Calculated properties

Ag5Al, (11-20)-oriented film, ~9 Å thick ({110} of the parent cubic lattice), outermost Ag replaced by Pd
functional: DFT (PBEsol)
remark: doubtful: a label or description may not fit the structure that was computed
minimum distance d_min from a substitution site to any atom in the rest of the slab: 2.410 Å

ScPd7Ge2, (100)-oriented film, thickness ≈ 8 Å, indices referred to the ordered cell, Ni substituted for the outermost Pd
functional: DFT (PBEsol)
remark: doubtful: the cells may differ in a second way, such as a distortion that only some of them made, so their differences needn't come from the stated change
minimum distance d_min from a substitution site to any atom in the rest of the slab: 2.353 Å